formula; space group; method; result
yavapaiite-type BaZr(PO₄)₂; -; HSE06; computed minimum vertical gap between the valence and conduction bands 6.21 eV
tetragonal LiAcSb₂S; No. 129; r2SCAN+rVV10; mean atomic volume 25.5 Å³/atom